Compound  Space group  Case  Theory  Remark  Result
the reaction CH3CH2OH* + F* → CH3CH2O* + HF* on Mo(110) precovered with 10.7 F per nm²  -  1.12 nm² cell  harmonic transition-state theory on RPBE//rev-vdW-DF2  the layer rearranges into a higher form than its reference, and a lower one may exist; the layer has a lower arrangement that the search missed  log10 of the forward rate constant in s⁻¹ (200 °C, per site at unit coverages) 4.3; log10 of the forward rate constant in s⁻¹ (300 °C, per site at unit coverages) 6.0; log10 of the forward rate constant in s⁻¹ (400 °C, per site at unit coverages) 7.2
SiC adsorbed on Ru/Si-terminated CsCl-type RuSi(110)  -  -  rev-vdW-DF2  -  shortest bond from adsorbate C to surface Si 1.80 Å; shortest bond from adsorbate C to surface Ru 2.13 Å; shortest bond from adsorbate Si to surface Si 2.64 Å; shortest bond from adsorbate Si to surface Ru 2.70 Å; C-Si bond length within the adsorbate 1.80 Å
sapphire (aluminum(III) oxide)  -  O interstitial, net spin moment: 1 μB for charge -1, 0 μB for charge -2  DD-r²SCAN  one charge is never the lowest (negative U); such values missed their lab check  relaxation energy (charge -1, from the geometry of charge -2) 3.05 eV; Huang Rhys factor (charge -1, from the geometry of charge -2) 62; effective phonon energy (charge -1, along the -1/-2 configuration coordinate) 46 meV; relaxation energy (charge -2, from the geometry of charge -1) 3.23 eV; Huang Rhys factor (charge -2, from the geometry of charge -1) 59; effective phonon energy (charge -2, along the -1/-2 configuration coordinate) 51 meV
bare RuAl (110) substrate  -  C atom (bonded to H and 2 C, and to Ru of the surface; one of 2 alike) of intact adsorbed (2,4-dimethylpentadienyl)(ethylcyclopentadienyl)ruthenium, adsorbate coverage of 1.00 per nm²  r²SCAN ΔSCF on r²SCAN+rVV10 geometries  not checked against measurements; partly dissociated, with a bond stretched by over 18%  core-level C 1s binding-energy shift (relative to C bonded to H, 2 C and Ru in gaseous Ru(EtCp)(dmpd), 1.42, 1.43 and 2.20 Å from its heavy neighbours, after adding the adsorbate-free surface's work function) -0.90 eV; initial-state part of the C 1s shift (relative to C bonded to H, 2 C and Ru in gaseous Ru(EtCp)(dmpd), 1.42, 1.43 and 2.20 Å from its heavy neighbours, after adding the adsorbate-free surface's work function) 1.34 eV; final-state (screening) part of the C 1s shift (relative to C bonded to H, 2 C and Ru in gaseous Ru(EtCp)(dmpd), 1.42, 1.43 and 2.20 Å from its heavy neighbours, after adding the adsorbate-free surface's work function) -2.24 eV
In3Pd5  Pbam  structure optimized with r2SCAN, axes chosen so that b > a > c  DFT (r2SCAN)  -  ballistic conductance per area (across the (001) plane) 0.505 ×10¹⁵ S/m²; ballistic conductance per area (across the (100) plane) 0.466 ×10¹⁵ S/m²; ballistic conductance per area (across the (010) plane) 0.467 ×10¹⁵ S/m²; ballistic conductance per area (across the (110) plane) 0.451 ×10¹⁵ S/m²; ballistic conductance per area (across the (101) plane) 0.487 ×10¹⁵ S/m²; ballistic conductance per area (across the (011) plane) 0.505 ×10¹⁵ S/m²
reaction SiBr2N(CH3)2* → SiBrN(CH3)2* + Br* on Si-terminated ZrSi2(021) (axes c < a < b)  -  -  optB88-vdW//rev-vdW-DF2  not checked against measurements  reaction energy (each species adsorbed separately) -0.71 eV
gas-phase reaction GaCl(NMe2)2 → Ga(NMe2)2 + Cl  -  -  a collision-limit estimate on ωB97M(2)//PBE0-D3(BJ)  not checked against measurements  log10 of an upper bound on the high-pressure rate constant in s⁻¹ (200 °C) -32.0; log10 of an upper bound on the high-pressure rate constant in s⁻¹ (300 °C) -23.5; log10 of an upper bound on the high-pressure rate constant in s⁻¹ (400 °C) -17.4
methylated amorphous SiO2 (a model of SiOCH), with 2.8 Si-CH3 and 1.4 OH per nm²  -  reaction aniline → NHPh* + H* (by N-H scission, opening one of the surface's Si-O bonds), 1.45 nm² cell  rev-vdW-DF2//r²SCAN+rVV10  r2SCAN+rVV10 missed its lab check on barriers; one patch of a glass that a learned potential made; the slab may have a lower form  activation barrier (from the adsorbed state) 1.56 eV; transition-state energy (relative to the separated reactants) 0.65 eV
gaseous Co(SiCl3)⁺  -  rearranged, cation of: (trichlorosilyl)cobalt  ωB97M-V//ωB97X-D3(BJ)  a ground state's spin is unsure  ground-state spin multiplicity 4
three-reactant thermal ALD of ruthenium on the Ru(0001) facet, with a [RuCl2(CO)3]2 dose, then an O3 dose, then a H2 dose  -  doses: 10 Pa for 2 s then 100 Pa for 10 s then 100 Pa for 10 s, with 5 s purges  a mean-field microkinetic model on r²SCAN+rVV10//rev-vdW-DF2 (worse than guessing on published processes)  this model missed its lab check; the model has no sink for the precursor's carbon, so any that stays limits growth; unlimited, CVD-like growth from an endless supply of gas, with solid RuO2 favoured; the outcome rests on a by-product's vapour pressure, which is very unsure  net Ru growth per cycle (400 °C) 4.4 atoms/nm²
amorphous aluminum tin zinc oxide with Al:Sn:Zn = 1:2:4  -  -  hybrid DFT (HSE06)  a learned potential made the glass; not checked against measurements  share of the lowest empty state on Al 3 %; share of the lowest empty state on Sn 20 %; share of the lowest empty state on Zn 26 %; share of the lowest empty state on O 52 %
gaseous SF5  -  name: sulfur pentafluoride  ωB97X-D3(BJ)  -  shortest S-F distance (center to ligand) 1.549 Å; longest S-F distance (center to ligand) 1.608 Å; smallest F-S-F angle 90 degrees; largest F-S-F angle 177 degrees
4H-SiC(0001):H (1 H per top Si)  -  gain peak (mostly the Si-H stretch of SiH bonded to three C; the higher in wavenumber of 2 such) in the infrared difference spectrum (after less before, reacting groups only, field normal to the surface, 20 cm-1 line width) of the step Si-H* + HfCl4 → Si-HfCl3* + HCl, slab model with a cell area of 1.0 nm²  r²SCAN+rVV10  not checked against measurements; the product may have lower forms  infrared intensity gained (per cell, as that of one line of the same height) 13 km/mol
Si(111) with one H bonded to every outermost Si atom  -  etch step (*Si)SiF3 + HF(g) → *SiH + SiF4(g) (HF breaking the last Si-Si back bond), in-plane supercell area: 1.15 nm2  HSE06-D3(BJ)//r²SCAN+rVV10  not checked against measurements  adsorption energy before reaction (negative if bound) -0.20 eV; reaction energy (from the separated reactants to the separated products) -0.99 eV; reaction energy (from the separated reactants to the adsorbed products, before desorption) -1.14 eV; desorption energy of the gaseous product 0.15 eV
amorphous form of InGaZnO4  -  In atom (with a share of the trapped electrons; neighbours O at 2.11, 2.18, 2.49 and 2.52 Å; nearest metal Ga at 2.72 Å; 3.25 Å from the defect) at interstitial H (charge -1; as a hydroxyl; nearest metals Ga at 2.6 Å, Zn at 2.6 Å, Zn at 2.7 Å, In at 3.0 Å and Ga at 3.2 Å)  DFT (r2SCAN)  a learned potential made the glass; it may ionize in a larger cell; metals trap two of the electrons, and in HSE06 such forms are almost never as stable as charge +1; includes a lasting rearrangement of the glass  gain of s electrons in the atom's sphere (relative to the same atom without the defect) 0.22
bare Cu(111)  -  reaction CoCp2 → C10H9Co* + H* (by C-H scission; CoCp2 = bis(cyclopentadienyl)cobalt), 0.88 nm² cell, gas at 10 Pa  transition-state theory on optB88-vdW//r²SCAN+rVV10  r2SCAN+rVV10 missed its lab check on sticking probabilities; assumes that the H is carried off  log10 of the net rate per site in s⁻¹, ignoring competing reactions (150 °C) -0.8; log10 of the net rate per site in s⁻¹, ignoring competing reactions (250 °C) -0.8; log10 of the net rate per site in s⁻¹, ignoring competing reactions (350 °C) -0.9; log10 of the net rate per site in s⁻¹, ignoring competing reactions (450 °C) -0.9